Computed values

[LAK ΔSCF on r2SCAN geometries] low-density amorphous structure of InGaZnO4 at 5.53 grams per cubic centimetre, O atom (of a hydroxyl; neighbours Ga at 1.92 Å (which has 5 O), Zn at 2.09 Å (4 O), Zn at 2.13 Å (4 O); H at 0.979 Å; 0.98 Å from the defect) at interstitial H (charge +1; as a hydroxyl; nearest metals Zn at 2.4 Å, Zn at 2.4 Å, Zn at 2.4 Å, Ga at 2.4 Å and In at 2.7 Å) (remark: a learned potential made the glass; without the cell's charged background, about 0.2 eV higher per unit of positive charge): core-level O 1s binding-energy shift (relative to its element's mean in the defect-free film) = 1.87 eV